Computed values

When the Hacac(enol)/clean NiO(100) adsorption system (molecular adsorption, coverage 0.73 nm⁻²) is calculated with r²SCAN+rVV10 (remark: no Hubbard U), the shortest adsorbate–surface O–Ni distance is 2.15 angstrom, the largest change in d(C–O) from the free to the adsorbed molecule is 0.017 angstrom and the maximum change in C–C bond length upon adsorption is -0.012 angstrom.
When the methanol/Ni(100) adsorption system with a clean substrate surface (molecular adsorption, coverage 1.04 nm⁻²) is calculated with rev-vdW-DF2, the shortest adsorbate–surface O–Ni distance is 2.18 angstrom.